Simulation summary

formula & symmetry & case & functional & remark & result \\
\hline
SbTeBr & P3m1, #156 & - & DFT-LDA & - & threshold energy for strong absorption (10 per micrometer) 1.701 eV; reflectivity at 589 nm 46.23 %; refractive index at 589 nm 4.870; k (589 nm) 1.331; refractive index at 193 nm 0.635; k (193 nm) 1.306 \\
Ca2Cu2AsSb & P-6m2 & - & PET-OMAD-S (machine-learned potential) & - & mean atomic volume 21 Å^3/atom \\
RbMgAs & P4/nmm, #129 & - & PET-OMAD-S (machine-learned potential) & - & E$_{form}$ -0.7 eV per atom \\
C$_{24}$H$_{10}$F$_{24}$N$_{10}$Co$_2$ & P-1, #2 & - & r²SCAN+rVV10 & - & G$_{VRH}$ 5.57 GPa; aggregate Young's modulus Y (VRH) 14.45 GPa; Poisson's ratio (Hill) 0.298 \\
FeCoPb & P6$_3$/mmc, #194 & - & r²SCAN & - & mean atomic volume 16 Å^3/atom \\
Mg$_7$Se$_5$Te$_2$ & R3m, #160 & - & r²SCAN & - & mean atomic volume 28 Å^3/atom \\
YCuTe2 & C2/m & - & r²SCAN & - & directionally averaged hole effective mass (harmonic mean) 0.320 m_e; G$_{VRH}$ 20.93 GPa; aggregate Young's modulus Y (VRH) 54.14 GPa; Poisson's ratio (Hill) 0.294; polycrystalline P-wave velocity 3.437 km s⁻¹ \\
CsZnAlP2 & C2/m & - & GGA-PBEsol & - & lowest ω$_{opt}$(Γ) (< 0 if imaginary) 43.63 cm-1 \\
C$_{30}$H$_{32}$N$_2$O$_2$ & P-1, #2 & under an applied pressure of 4 GPa & PET-MAD-S 1.6+D3(BJ) (machine-learned potential) & - & lowest ω$_{opt}$(Γ) (< 0 if imaginary) 58.17 cm-1 \\
Ti$_2$NiSi$_2$ & P4/mbm, #127 & - & GGA-PBEsol & - & lowest ω$_{opt}$(Γ) (< 0 if imaginary) 138.3 cm-1 \\
C$_{18}$H$_{12}$N$_2$S$_2$ & P-1, #2 & under an applied pressure of 4 GPa & rVV10 & - & mean atomic volume 9 Å^3/atom \\
ScPt$_6$Bi & P4/mmm, #123 & - & HSE & doubtful: it includes the strain energy of another functional's geometry & E$_{form}$ -0.7 eV per atom \\
ZrTiN$_2$ & C2, #5 & - & SevenNet-0 (machine-learned potential) & - & E$_{form}$ -1.7 eV per atom \\
ScBiO4 & Cmmm & +1% biaxial strain in the (010) plane, other dimensions held & evGW0@r²SCAN & - & threshold energy for strong absorption (10 per micrometer) 3.178 eV; reflectivity at 589 nm 15.95 %; refractive index at 589 nm 2.330; k (589 nm) 0.003; refractive index at 193 nm 2.118; k (193 nm) 0.532 \\
Mg3Cd2HgSe6 & P3m1 & at 2 GPa & r²SCAN & - & mean atomic volume 27 Å^3/atom \\
Sr$_2$MgCd$_3$ & Cm, #8 & - & r²SCAN & - & Debye temperature derived from elastic moduli 186.9 K \\
Na$_2$TaBiSe$_6$ & R-3, #148 & - & DFT-LDA & doubtful: it includes the strain energy of another functional's geometry & E$_{form}$ -0.5 eV per atom \\
IrCo$_2$NiSi$_4$ & Pmmm, #47 & - & PBEsol+SOC & - & DOS within ~0.2 eV of E$_F$ 0.528 states/eV per atom \\
Mo$_{16}$AgAu & C2/m, #12 & - & HSE & - & calculated band gap E$_g$ 0.0 eV \\
CaGeS$_2$ & Fd-3m, #227 & - & GGA-PBEsol & - & E$_{form}$ -1.2 eV per atom \\
Ir$_2$Co$_2$NiAl$_5$ & C2/m, #12 & - & r²SCAN & doubtful: it includes the strain energy of another functional's geometry & E$_{form}$ -0.8 eV per atom \\
alpha-CF4 & C2/c & at 0.5 GPa & HSE06+D3 & - & calculated band gap E$_g$ 12.0 eV \\
Pt4CoCu5 & C2/m & - & r²SCAN & - & density 14.56 g cm⁻³; ⟨d$_{NN}$⟩ 2.600 angstrom; cell length a 13.62 angstrom; lattice constant b 3.798 angstrom; lattice parameter c 5.272 angstrom; cell angle beta (conventional cell) 104.5 ° \\
FeCo$_2$Pt$_5$Ni$_2$ & P2/m, #10 & - & EAM (force field) & - & bulk modulus 221 GPa \\
Pd$_5$Ag$_2$Sb & I4/mmm, #139 & - & HSE & doubtful: it includes the strain energy of another functional's geometry & E$_{form}$ -0.4 eV per atom \\
V3Cu & Pm-3m & on the lattice of V3Au & DFT-LDA & - & calculated band gap E$_g$ 0.0 eV \\
RbY$_2$TlSe$_4$ & P-6m2, #187 & - & SG4 & - & m$_e$* 0.64 m_e \\
ZrVSnSe6 & P3m1 & - & r²SCAN+rVV10 & - & calculated band gap E$_g$ 0.0 eV \\
ZrTiGe$_2$O$_8$ & I-4, #82 & ε$_{biax}$ = +2.4% in the (001) plane, all other strains zero & r²SCAN & - & directionally averaged hole effective mass (harmonic mean) 1.003 m_e; strain energy per atom 21.08 meV atom⁻¹; average in-plane normal stress (+ tensile, − compressive) 13.39 GPa \\
nickel monoaluminide & R-3m, #166 & - & HSE03 & - & DOS within ~0.2 eV of E$_F$ 0.270 states/eV per atom; average electron speed at the Fermi level 9.114 10⁵ m/s \\
calcium metatantalate & C2/m, #12 & - & vdW-DF-C09 & - & m$_e$* 1.16 m_e \\
IrSnS4 & P2/m & - & HSE06+D3(BJ) & - & lowest ω$_{opt}$(Γ) (< 0 if imaginary) 100.9 cm-1 \\